Calculated properties

Crystal	Space group	Functional	Theoretical energy band gap [eV]
TiNbMoAl	#99	HSEsol	0.0